| crystal | space group | measured | method | result |
|---|---|---|---|---|
| tetragonal intermetallic Y5MgRu4 | P4/mmm | - | r²SCAN | states at the Fermi level per eV per atom of its element (Y 4d) 0.46; states at the Fermi level per eV per atom of its element (Ru 4d) 0.46 |
| Li2BeSiTe4 | I-4 | - | r²SCAN+rVV10 | distance to the next valence band 0.20 eV |
| hexagonal intermetallic DyPdTl | P-62m | - | r²SCAN | absorption of a small sphere in water (400 to 700 nm) 15 μm²/μm³; absorption of a small sphere in water (700 to 1350 nm) 6.0 μm²/μm³ |
| orthorhombic lutetium rhenium carbide (Lu2ReC2) | Pnma | - | r²SCAN | permittivity at 633 nm (ε1) 7.5; permittivity at 633 nm (ε2) 15 |
| ruarsite (RuAsS) | P21/c | optical gap 1.2 eV (arsenopyrite type, 298 K, approximate, diffuse reflectance) | r²SCAN + spin-orbit coupling | r2SCAN gap with the coupling 1.01 eV |
| orthorhombic yttrium uranium oxide (Y2UO6) | Immm | - | r²SCAN | mean Bader charge (Y) 2.27 e; mean Bader charge (U) 2.99 e; mean Bader charge (O) -1.26 e |
| Mn2SnF8 | C2/m | - | r²SCAN+U shifted to the HSE06 gap | refractive index at 589 nm (at 26° from c) 1.52; refractive index at 589 nm (along b) 1.54; refractive index at 589 nm (at 12° from a) 1.55 |
| cubic potassium manganese neptunium oxide (K4MnNp3O12) | Im-3m | - | r²SCAN shifted to the HSE06 gap | refractive index at long wavelengths 2.13; electronic permittivity 4.53; refractive index at 589 nm 2.22; Abbe number 17; onset of direct absorption at 1 per μm 3.30 eV; calculated onset above band gap 0.32 eV |
| cubic intermetallic Fe2VAl | Fm-3m | - | r²SCAN shifted to the HSE06 gap | direct absorption at 589 nm 17 per μm; efficiency of an ideal solar cell 0.5 μm thick by direct absorption 18.6 % |
| tetragonal intermetallic Ta2CuAu | P4mm | - | r²SCAN | absorption of a small sphere in water (400 to 700 nm) 14 μm²/μm³; absorption of a small sphere in water (700 to 1350 nm) 5.2 μm²/μm³ |
| monoclinic C16H15BrN2O2 | Cc | - | r²SCAN+rVV10 | distance to the next valence band 0.01 eV |
| tetragonal intermetallic Ho2FeGa8 | P4/mmm | - | r²SCAN | resistivity times mean free path along worst axis 23.2 ×10⁻¹⁶ Ω m² |
| KLiWBr6 | P-31c | - | r²SCAN+U+rVV10 shifted to the HSE06 gap | refractive index at 589 nm (across c) 2.14; refractive index at 589 nm (along c) 2.05 |
| orthorhombic lanthanum tin arsenide (La2SnAs) | Cmcm | - | r²SCAN+rVV10 | states at the Fermi level 0.50 per eV per atom |
| monoclinic potassium neptunium vanadium selenide (K3Np2VSe6) | C2/m | - | r²SCAN+rVV10 | energy of formation -1.58 eV per atom |
| orthorhombic scandium zirconium platinum silicide (ScZrPt4Si2) | Amm2 | - | r²SCAN | states at the Fermi level per eV per atom of its element (Sc 3d) 0.32; states at the Fermi level per eV per atom of its element (Zr 4d) 0.43; states at the Fermi level per eV per atom of its element (Pt 5d) 0.19; states at the Fermi level per eV per atom of its element (Si 3p) 0.25 |